Calculated properties

| compound | case | functional | remark | result |
|---|---|---|---|---|
| the reaction CH3CH(CH3)OH* → CH3CH(CH3)O* + H* on Ru(0001) precovered with 1.9 chd per nm² | 1.59 nm² cell, chd: 1,3-cyclohexadiene | RPBE//rev-vdW-DF2 | any barrier to entering the layer is left out | saddle-point energy with respect to the gaseous reactant 0.97 eV |
| reaction CH3CH(CH3)OH* → CH3CH(CH3)O* + H* on Rh(111) precovered with 1.3 hfac per nm² | 1.57 nm² cell, hfac: hexafluoroacetylacetonate | RPBE//rev-vdW-DF2 | the barrier may be too high, as the path starts above the reactants' lowest state; any barrier to entering the layer is left out | saddle-point energy with respect to the gaseous reactant 1.05 eV |
| loss of one H atom from adsorbed CH3CH2OH to the Ir(111) surface, leaving CH2CH2OH* and H*, at a chlorine precoverage of 7.8 atoms per nm² | slab area 1.03 × 10⁻¹⁴ cm² per cell | optB88-vdW//rev-vdW-DF2 | the same calculation in rev-vdW-DF2 missed its lab check on clean surfaces' barriers; the barrier may be too high, as the path starts above the reactants' lowest state; the search may have missed a lower arrangement of the layer | saddle-point energy with respect to the gaseous reactant 0.69 eV; transition-state destabilisation relative to the clean surface, both energies referenced to the gas (positive = less stable) 0.77 eV |
| reaction Mo(C6H6)2* → Mo(cyclo[CCHCHCHCHCH])(C6H6)* + H* on Mo(321) precovered with 10.8 O per nm² | slab area 1.67 × 10⁻¹⁴ cm² per cell | r2SCAN+rVV10//rev-vdW-DF2 | the same calculation in rev-vdW-DF2 missed its lab check on clean surfaces' barriers; any barrier to entering the layer is left out | saddle-point energy with respect to the gaseous reactant -0.94 eV |
| the reaction SiHCl3* → SiHCl2* + Cl* on Ni/Si-terminated NiSi(111) precovered with 7.8 Ni per nm² | 1.16 nm² cell | RPBE//rev-vdW-DF2 | only an estimate, as no saddle converged | saddle-point energy with respect to the gaseous reactant -0.37 eV |
| the reaction Ti(C6H6)2* → Ti(C6H6)* + C6H6* on Si-terminated C54-TiSi2(111) precovered with 3.9 N(CH3)2 per nm² | 1.82 nm² cell | RPBE//rev-vdW-DF2 | the barrier may be too high, as the path starts above the reactants' lowest state; the layer rearranges into a higher form than its reference, and a lower one may exist; the search may have missed a lower arrangement of the layer; DFT didn't follow the whole path | saddle-point energy with respect to the gaseous reactant 3.93 eV |